Task: estimate the r2SCAN+rVV10 result for one F atom on free-standing graphene with a six-atom hole (one ring) whose 6 rim atoms each carry one H (at its landing site).
Answer: distance from the sheet's mid-plane 0.21 Å, Bader charge of F -0.83 e, magnetic moment in the PAW sphere of F 0.00 μB, shortest distance from the guest F to the sheet's H 1.80 Å, largest displacement of an atom of the sheet 0.06 Å and net spin moment 0.00 μB

Q: What does r2SCAN+rVV10 give for the band of the Si-Si stretch of SiH3 bonded to Si (mixed with the motion of the slab's own bonds; one mode per cell) at the reacting site before the step SiH3* → SiH* + H2(g) (at two bonded surface atoms (Si-SiH3 and Si-H)) on otherwise H-passivated (110) surface of Si (1.3 nm² surface cell) (remark: less sure, as it couples to atoms that were held)?
A: The share of the named motion in the band is 72 %.

Task: estimate the PBEsol result for costibite (cobalt antimony sulfide) (r2SCAN-optimized geometry with lattice parameters a < b < c) (remark: it has a gap, or nearly one, in some functional, so may be no metal).
Answer: ballistic conductance per area (across the (111) plane) 0.0864 ×10¹⁵ S/m²

Task: estimate the r2SCAN result for an osmium substitutional on hafnium in monoclinic hafnium oxide (net spin moment: 1 μB for charge -3, 0 μB for charge -4, metastable defect configuration for charge -3) (remark: one charge is never the lowest (negative U)).
Answer: mass-weighted displacement ΔQ between the charge states (-3/-4) 2.15 amu^½ Å and largest displacement of an atom between the charge states (-3/-4) 0.13 Å

Task: estimate the PBEsol result for Lu-doped wurtzite AlN with Lu on 33.3% of cation sites ((0001)-oriented film at -2% biaxial strain, single Al32Lu16N48 special quasirandom structure) (remark: not checked against measurements).
Answer: static permittivity perpendicular to c (at fixed strain) 9.67 and static permittivity along c (at fixed strain) 11.78

Q: What does DD-PBE0 on HSE06 geometries give for a silicon-on-nitrogen antisite in β-silicon nitride (space group #176) (charge +2, spin 1/2, on the N site with 3 Si at a mean 1.73 Å, about C1 symmetry, nucleus: Si with 3 N at 1.70 to 1.72 Å and 1 Si at 2.22 Å, 2.22 Å from the atom with the most spin)?
A: The net spin on the atom (in its Voronoi cell) is 0.033 electrons.

Q: What does PBEsol on rescaled r2SCAN geometries give for an isolated [10-10] nanowire with a diameter of 0.86 nm, made of ruthenium (Ru) (space group #194) (20 atoms per unit cell) (remark: functionals differ widely on its moments)?
A: The largest atomic magnetic moment is 0.35 μB, the lowest atomic magnetic moment (negative if opposed to the largest) is 0.02 μB and the net sum of the atomic magnetic moments (per 20-atom cell) is 2.60 μB.

Task: estimate the r2SCAN+rVV10//rev-vdW-DF2 result for Co5B16 (space group #51) (remark: not checked against measurements).
Answer: formation energy -0.12 eV/atom

Task: estimate the r2SCAN result for an In atom (bonded to 6 O; 3.23 Å from the defect) at interstitial H (charge -1; as a hydroxyl; nearest metals Ga at 2.6 Å, Zn at 2.6 Å, Zn at 2.8 Å, In at 2.9 Å and In at 3.1 Å) in non-crystalline InGaZnO4 (remark: such values missed their lab check, which had only other elements; a learned potential made the glass; metals trap two of the electrons, and in HSE06 such forms are almost never as stable as charge +1).
Answer: quadrupole coupling C_Q of ¹¹⁵In -195 MHz and field-gradient asymmetry η 0.17

Q: What does HSE06 give for a carbon substitutional on oxygen in alpha-alumina (space group #167) (charge 0, spin 1, about C2 symmetry, nucleus: O with 4 Al at 1.86 to 1.98 Å, 2.74 Å from the atom with the most spin, mean of 2 alike)?
A: The principal ¹⁷O hyperfine value (smallest in size) is -8.78 MHz, the principal ¹⁷O hyperfine value (middle in size) is -8.91 MHz, the principal ¹⁷O hyperfine value (largest in size) is -18.4 MHz and the core-polarization part of the isotropic ¹⁷O hyperfine coupling is 2.23 MHz.

Task: estimate the rev-vdW-DF2 result for N_S–V_S complex with both defects in the same S plane of free-standing monolayer 2H-WS2 (remark: a lower bound, as the guest's own compounds aren't counted; not checked against measurements).
Answer: formation energy when neutral (W-rich, with N from N2 gas) 2.02 eV and formation energy when neutral (S-rich, with N from N2 gas) 4.51 eV

Q: What does r2SCAN on r2SCAN+rVV10 geometries give for a free-standing (100) film of 2 cation layers cut from polar orthorhombic (Pca21) ZrO2 (polar axis c, with 2 H2O taken up on each face per 26 Å² cell) (remark: not checked against measurements)?
A: The energy relative to the bulk monoclinic (P21/c) phase and free H2O at 0 K is -54.1 meV per cation and the energy of the crystal that it was cut from relative to the bulk monoclinic (P21/c) phase is 50.0 meV per cation.